compound, space group, system, functional, remark, result
tetragonal Nb4W5Co, P4/mmm, -, GGA-PBEsol, -, average volume per atom 16 Å^3/atom
Ti3Co4, I4/mmm, -, GGA-PBEsol, -, S-wave velocity of the polycrystalline material 3.061 km/s; Debye temperature derived from elastic moduli 439.1 K
RbLiGeF6, P312, +1% biaxial strain in the (11-20) plane, HSE06+BSE, -, optical transition energy (median) 13.93 eV
trigonal CaGe2S3, P-3m1, -, GGA-PBEsol, without LO-TO splitting, ω_max(Γ) 278 1/cm
GdPdAl, P-62m, -, GGA-PBEsol, -, DOS near EF (about ±0.2 eV) 0.754 states/eV per atom; spin polarisation in the vicinity of the Fermi level -3.72 %; modulus of rigidity (Hill average) 33.34 GPa; VRH-averaged elastic modulus E 89.95 GPa; stiffness matrix element C11 132.1 GPa; stiffness matrix element C12 65.73 GPa
hexagonal YGe2, P6/mmm, -, optPBE-vdW, -, average volume per atom 22 Å^3/atom
Li2CdSiSe2Te2, Fmm2, -, HSE06, -, ΔHf -0.8 eV/atom
orthorhombic Zr2NbRh2, Immm, -, HSE06, -, ΔHf -0.6 eV/atom
tetragonal HfMn2Sb2, I4/mmm, -, HSE06, -, average volume per atom 21 Å^3/atom
monoclinic CrTi2NbN4, Cm, spins up-up-down, r²SCAN, -, spin polarisation in the vicinity of the Fermi level -0.22 %; largest atomic spin magnetic moment 2.289 Bohr magnetons
hexagonal Ti4SnC2Se, P-6m2, -, LDA, doubtful: it includes the strain energy of another functional's geometry, ΔHf -1.0 eV/atom
tetragonal SeO2, P4_2/mbc, -3.6% uniaxial strain along [100], r2SCAN+rVV10, -, optical transition energy (median) 7.216 eV